First-principles data

GeS in P3m1 / r2SCAN+rVV10 shifted to the HSE06 gap / refractive index at 589 nm (across c) 3.13 / refractive index at 589 nm (along c) 2.87; vs experiment: GeS (Pnma): refractive index = 3.267 (at 589 nm), refractive index = 3.5 (single crystal, 298 K, zero-frequency limit, electronic part only)
GaAsO3 in Pcca, orthorhombic / r2SCAN shifted to the HSE06 gap / refractive index at 589 nm (along a) 2.17 / refractive index at 589 nm (along b) 2.08 / refractive index at 589 nm (along c) 1.96
HfCsS3 in C2/c, monoclinic / r2SCAN+rVV10 shifted to the HSE06 gap / refractive index at 589 nm (at 5° from a) 2.24 / refractive index at 589 nm (along b) 2.35 / refractive index at 589 nm (nearly perpendicular to the ab plane) 2.49
Ba2PuO10As2 in C2/m, monoclinic / r2SCAN shifted to the HSE06 gap / refractive index at 589 nm (along b) 1.76 / refractive index at 589 nm (perpendicular to the bc plane) 1.78 / refractive index at 589 nm (along c) 1.87
NbSr2O3N in Cmcm, orthorhombic / r2SCAN shifted to the HSE06 gap / refractive index at 589 nm (along a) 2.21 / refractive index at 589 nm (along b) 2.46 / refractive index at 589 nm (along c) 2.32
CdTl3Rb3F8 in R-3m, rhombohedral / r2SCAN shifted to the HSE06 gap / refractive index at 589 nm (across c) 1.68 / refractive index at 589 nm (along c) 1.67
V2TiAlO6 in R3, rhombohedral / r2SCAN+U shifted to the HSE06 gap / refractive index at 589 nm (across c) 2.86 / refractive index at 589 nm (along c) 2.39
SnCrSr2O6 in C2/m, monoclinic / r2SCAN+U shifted to the HSE06 gap / refractive index at 589 nm (nearly perpendicular to the bc plane) 2.07 / refractive index at 589 nm (along b) 2.29 / refractive index at 589 nm (at 6° from c) 2.32
Fe2MgPbO6 in R3, rhombohedral / r2SCAN+U shifted to the HSE06 gap / refractive index at 589 nm (across c) 2.46 / refractive index at 589 nm (along c) 2.34
Ba2CdNpO6 in P21/c / r2SCAN shifted to the HSE06 gap / refractive index at 589 nm (along b) 2.12 / refractive index at 589 nm (nearly perpendicular to the ab plane) 2.13 / refractive index at 589 nm (at 9° from a) 2.14
Pb5I2F8 in R3m, rhombohedral / r2SCAN+rVV10 shifted to the HSE06 gap / refractive index at 589 nm (across c) 2.16 / refractive index at 589 nm (along c) 2.27
TiPaKO5 in C2/c, monoclinic / r2SCAN shifted to the HSE06 gap / refractive index at 589 nm (at 3° from a) 1.88 / refractive index at 589 nm (along b) 1.93 / refractive index at 589 nm (nearly perpendicular to the ab plane) 1.93
WAg2Se4 in I-42m, tetragonal / r2SCAN+rVV10 shifted to the HSE06 gap / refractive index at 589 nm (across c) 3.58 / refractive index at 589 nm (along c) 4.03
ZnNa2GeSe4 in I-4, tetragonal / r2SCAN+rVV10 shifted to the HSE06 gap / refractive index at 589 nm (across c) 2.51 / refractive index at 589 nm (along c) 2.42
VLa2LiO6 in P-1, triclinic / r2SCAN shifted to the HSE06 gap / refractive index at 589 nm (at 43° from b) 1.99 / refractive index at 589 nm (at 46° from a) 2.06 / refractive index at 589 nm (nearly perpendicular to the ab plane) 2.07
Cs2Rb2CdP2 in R-3m / r2SCAN+rVV10 shifted to the HSE06 gap / refractive index at 589 nm (across c) 2.50 / refractive index at 589 nm (along c) 3.16
NdK2P2S7 in P21/c, monoclinic / r2SCAN+rVV10 shifted to the HSE06 gap / refractive index at 589 nm (at 36° from c) 2.19 / refractive index at 589 nm (along b) 2.25 / refractive index at 589 nm (at 53° from a) 2.32
LiGeSe2 in P-1, triclinic / r2SCAN shifted to the HSE06 gap / refractive index at 589 nm (at 50° from c) 2.68 / refractive index at 589 nm (at 42° from b) 2.75 / refractive index at 589 nm (at 26° from a) 2.81
WPtCuO6 in Pc, monoclinic / r2SCAN shifted to the HSE06 gap / refractive index at 589 nm (nearly perpendicular to the bc plane) 2.87 / refractive index at 589 nm (along b) 2.96 / refractive index at 589 nm (at 6° from c) 3.19
PuBr2Cl3 in Cm, monoclinic / r2SCAN+rVV10 shifted to the HSE06 gap / refractive index at 589 nm (at 18° from a) 2.15 / refractive index at 589 nm (along b) 2.08 / refractive index at 589 nm (at 27° from c) 2.27
CdZnTe2 in I-42d / r2SCAN+rVV10 shifted to the HSE06 gap / refractive index at 589 nm (across c) 3.08 / refractive index at 589 nm (along c) 3.06
SrLaNpO6 in P-31c / r2SCAN shifted to the HSE06 gap / refractive index at 589 nm (across c) 2.17 / refractive index at 589 nm (along c) 2.07
NbCa2Na3Se6 in C2/m, monoclinic / r2SCAN+rVV10 shifted to the HSE06 gap / refractive index at 589 nm (at 8° from a) 2.85 / refractive index at 589 nm (along b) 3.06 / refractive index at 589 nm (nearly perpendicular to the ab plane) 2.94
Cd4MgS5 in R3m, rhombohedral / r2SCAN+rVV10 shifted to the HSE06 gap / refractive index at 589 nm (across c) 2.38 / refractive index at 589 nm (along c) 2.37